Calculated properties

* rhombohedral thallium indium sulfide TlIn7S8 (R3m): r²SCAN+rVV10 net spin moment 0.0 μB per atom
* tetragonal sodium iron vanadium oxide NaFe2V3O8 (P43212): r²SCAN+U net spin moment 0.3 μB per atom